DFT results

* MoBr3* dissociation to MoBr2* and Br* on Mo/Si-terminated t-MoSi2(110): harmonic transition-state theory on RPBE//rev-vdW-DF2 (remark: no saddle, and the path may rise further) log10 kf(200 °C) in s⁻¹ 11.9, log10 kf(300 °C) in s⁻¹ 12.0, log10 kf(400 °C) in s⁻¹ 12.1, log10 of the reverse rate constant in s⁻¹ at 300 °C, per site at unit coverages 12.2
* reaction Ru(cod)(CO)3* → Ru(CO)3* + cod* on Ru(0001) precovered with 10.1 H per nm², 1.59 nm² cell, cod: 1,5-cyclooctadiene: harmonic transition-state theory on RPBE//rev-vdW-DF2 (remark: a bond is so stretched that an adsorbate may be little more than its pieces; a ligand is bound by another atom than usual; the search may have missed a lower arrangement of the layer; only an estimate, as no saddle converged; may be too fast, as any rise to the separated fragments isn't counted) log10 kf(200 °C) in s⁻¹ -9.8, log10 kf(300 °C) in s⁻¹ -5.5, log10 kf(400 °C) in s⁻¹ -2.5
* the reaction N2O* → N2* + O* on Mo(110) precovered with 8.9 Cl per nm², 1.12 nm² cell: harmonic transition-state theory on RPBE//rev-vdW-DF2 (remark: the layer rearranges into a higher form than its reference, and a lower one may exist; an adsorbed state may be short-lived; the barrier may be far too high, as the path may not begin at the reactant's lowest pose; the reactant is unbound in this method, so this means little) log10 kf(200 °C) in s⁻¹ 7.0, log10 kf(300 °C) in s⁻¹ 8.0, log10 kf(400 °C) in s⁻¹ 8.7
* bond-breaking step HCOOH* → COOH* + hydrogen adatom on iridium (211) with a preadsorbed CO density of 9.1 nm⁻², lateral cell area: 1.09 nm²: harmonic transition-state theory on optB88-vdW//rev-vdW-DF2 (remark: the same calculation in rev-vdW-DF2 missed its lab check on clean surfaces' barriers) log10 kf(200 °C) in s⁻¹ 5.2, log10 kf(300 °C) in s⁻¹ 6.5, log10 kf(400 °C) in s⁻¹ 7.4, log10 of the reverse rate constant in s⁻¹ at 300 °C, per site at unit coverages 3.2
* reaction Ni(acac)2* → Ni(CH3C(O)CC(CH3)O)(acac)* + H* on Al/Ni-terminated NiAl(110) precovered with 11.0 H per nm², 1.64 nm² cell, acac: acetylacetonate: harmonic transition-state theory on r2SCAN+rVV10//rev-vdW-DF2 (remark: the same calculation in rev-vdW-DF2 missed its lab check on clean surfaces' barriers; may be too fast, as any rise to the separated fragments isn't counted) log10 kf(200 °C) in s⁻¹ -14.1, log10 kf(300 °C) in s⁻¹ -9.5, log10 kf(400 °C) in s⁻¹ -6.3, log10 of the reactive sticking probability at 300 °C, assuming no blocking by the layer -9.7
* CCO* dissociation into CO* and C* on Rh(100): harmonic transition-state theory on r2SCAN+rVV10//rev-vdW-DF2 (remark: the same calculation in rev-vdW-DF2 missed its lab check on barriers) log10 kf(200 °C) in s⁻¹ 9.1, log10 kf(300 °C) in s⁻¹ 9.7, log10 kf(400 °C) in s⁻¹ 10.1, log10 of the reverse rate constant in s⁻¹ at 300 °C, per site at unit coverages -1.6
* the reaction Al(N(CH3)2)3* + ZrF4* → Al(N(CH3)2)3F* + ZrF3* on Al-terminated D023-ZrAl3(110): harmonic transition-state theory on optB88-vdW//rev-vdW-DF2 (remark: the same calculation in rev-vdW-DF2 missed its lab check on barriers) common logarithm of the rate constant of the forward reaction in s⁻¹ per site, at 200 °C and unit coverages -2.5, common logarithm of the rate constant of the forward reaction in s⁻¹ per site, at 300 °C and unit coverages 0.3, common logarithm of the rate constant of the forward reaction in s⁻¹ per site, at 400 °C and unit coverages 2.4, log10 of the reverse rate constant in s⁻¹ at 300 °C, per site at unit coverages 8.7
* step Al(CH3CH(CH2)CH3)* → Al* + CH3CH(CH2)CH3* on the (110) face of RuAl, Al/Ru-terminated: harmonic transition-state theory on RPBE//rev-vdW-DF2 log10 kf(200 °C) in s⁻¹ -0.5, log10 kf(300 °C) in s⁻¹ 1.7, log10 kf(400 °C) in s⁻¹ 3.3, log10 of the reverse rate constant in s⁻¹ at 300 °C, per site at unit coverages 8.4